First-principles data

We ran diffusion Monte Carlo on cohesion (with LDA's fixed nodes) on As2Te2Se [R-3m] and found that its DMC cohesive energy is 2.60 eV atom⁻¹. We ran r2SCAN meta-GGA on Be3In2O4 [No. 121] and found that its magnetization M is 0.00 Bohr magnetons per atom. When Al2TaO5 [No. 2] is calculated with r2SCAN meta-GGA, the magnetization M is 0.00 Bohr magnetons per atom. When Fe2RuPdP4 [No. 2] is calculated with r2SCAN+rVV10, the heat of formation is -0.47 eV atom⁻¹. We ran r2SCAN meta-GGA on NdZr3Ta2 [No. 63] (remark: 4f moments left out) and found that its magnetization M is 0.00 Bohr magnetons per atom. When V2O3 [Ibca] is calculated with r2SCAN+U, the shear modulus μ is 87 GPa and the modulus of elasticity is 229 GPa. Experimentally, V2O3 (α-Al2O3 type (trigonal), R-3c) has a shear modulus of 81.2 GPa (single crystal, 298 K, Hill average, ultrasonic pulse). We ran r2SCAN+rVV10 on ScCr3As3 [No. 156] and found that its magnetization M is 0.04 Bohr magnetons per atom. We ran r2SCAN meta-GGA on Fe5Co3 [No. 229] and found that its theoretical density is 8.30 g/cm³, its formation energy with respect to competing phases is -1 meV per atom, its cohesive energy per atom is 4.87 eV atom⁻¹ and its DOS(E_F) is 0.24 per eV per atom.